Computed values

Compound	Symmetry	Functional	Remark	Effective mass of electrons [m_e]
ScMoO$_{4}$F	C2/m, #12	HISS	doubtful	1.54